First-principles data

monoclinic zirconia, point defect $\mathrm{S_{O}}$, charge +1, spin 1/2, on the O site with 3 Zr at a mean 2.09 Å, about C1 symmetry, nucleus: Zr with 6 O at 2.06 to 2.27 Å and 1 S at 2.45 Å, 2.45 Å from the atom with the most spin by HSE06 (remark: this charge is never the stable one; the isotropic part lacks core polarization) => ⁹¹Zr anisotropic hyperfine coupling constant b (A∥ = a + 2b) -3.16 MHz